DFT results

alpha-WB in I4$_{1}$/amd, tetragonal | r2SCAN + Boltzmann transport (remark: this method missed its lab check) | phonon-limited electrical resistivity along a at 295 K: 13.3 uOhm cm | electron-phonon resistivity at 295 K along [001]: 18.3 uOhm cm | direction-averaged phonon-limited resistivity at 295 K: 14.6 uOhm cm
Al1 Lu1 Si1 in Cmcm, orthorhombic | r2SCAN + Boltzmann transport (remark: this method missed its lab check) | phonon-limited electrical resistivity along a at 295 K: 10.4 uOhm cm | electrical resistivity due to phonon scattering at 295 K, current along b: 25.6 uOhm cm | electron-phonon resistivity at 295 K along [001]: 13.3 uOhm cm | direction-averaged phonon-limited resistivity at 295 K: 14.2 uOhm cm